## orthorhombic MnNbP (010) surface in Pnma, #62, t$_{film}$ = 5.4 Å
PBEsol results
workfunction: 4.44 eV

## monoclinic HfSi$_4$Ti (001) surface in C2/m, #12, t$_{film}$ = 21.7 Å
r2SCAN results
workfunction: 4.28 eV

## TiS in P-6m2, (11-20) surface, 11.3 Å film
LDA results
workfunction: 3.90 eV

## delta-H$_2$Ti (111) surface in Fm-3m, #225, t$_{film}$ = 12.8 Å
PBE results
workfunction: 4.14 eV